DFT results

* zirconium tin selenide ZrSn$_2$Se$_6$ (space group No. 12): rVV10 (remark: without LO-TO splitting) top zone-centre optical mode 227 cm-1
* yttrium cobalt silicide YCoSi (space group No. 129): SevenNet-0 (machine-learned potential) (remark: without LO-TO splitting) top zone-centre optical mode 349 cm-1
* Ta-Au-Co compound TaAuCo (space group No. 194): DFT-r2SCAN (remark: without LO-TO splitting) top zone-centre optical mode 219 cm-1
* ZrK$_2$TeO$_6$ (space group No. 225): SevenNet-0 (machine-learned potential) (remark: without LO-TO splitting) top zone-centre optical mode 774 cm-1
* cesium sodium zinc oxide CsNaZnO$_2$ (space group No. 15): DFT-HSE06 (remark: without LO-TO splitting) top zone-centre optical mode 508 cm-1
* Ag2ZnSiO4 (space group Pc), +3% biaxial strain in the (001) plane, other dimensions held: DFT-PBEsol (remark: without LO-TO splitting) top zone-centre optical mode 857 cm-1
* Mg-Sc-Zn-Al compound Mg$_3$Sc$_3$Zn$_2$Al (space group No. 189): HSEsol (remark: without LO-TO splitting) top zone-centre optical mode 336 cm-1
* CrB-type niobium monoboride, (001)-plane biaxial strain: -1.6%: DFT-HSE06 (remark: without LO-TO splitting) top zone-centre optical mode 607 cm-1